Q: What does r2SCAN+rVV10 give for RbDySe2 (No. 166)?
A: The bulk modulus is 42 GPa.